{"formula": "Be12Ta", "sg": "I4/mmm", "xc": "WC", "DOS near E_F (about ±0.4 eV) [states/eV per atom]": 0.192}